{"compound": "orthorhombic Sc6GaS4", "space_group": "Cmcm, #63", "method": "DFT-r2SCAN", "reflectance (450 nm) [%]": 34, "reflectance (550 nm) [%]": 51, "reflectance (633 nm) [%]": 55, "reflectance (650 nm) [%]": 55}
{"compound": "cubic BaPdIn", "space_group": "P2_13, #198", "method": "DFT-r2SCAN", "field gradient Vzz (Ba) [×10²¹ V/m²]": 0.26, "field gradient's asymmetry (Ba)": 0.00, "quadrupole coupling size (Ba) [MHz]": 1.47, "highest NQR line (Ba) [MHz]": 0.737, "field gradient Vzz (Pd) [×10²¹ V/m²]": 9.61, "field gradient's asymmetry (Pd)": 0.00}
{"compound": "orthorhombic C7H4Cu2N6", "space_group": "P2_12_12_1, #19", "method": "r²SCAN+rVV10 shifted to the HSE06 gap", "onset of direct absorption at 1 per μm [eV]": 3.03, "calculated onset above band gap [eV]": 0.00, "onset of direct absorption at 10 per μm [eV]": 3.43, "direct absorption at 589 nm [per μm]": 0.00, "efficiency of an ideal solar cell 0.5 μm thick by direct absorption [%]": 3.8}
{"compound": "tetragonal KIrPtGe2", "space_group": "I-4m2, #119", "method": "DFT-r2SCAN", "mean interband ε2 from 800 to 2500 nm": 8.4}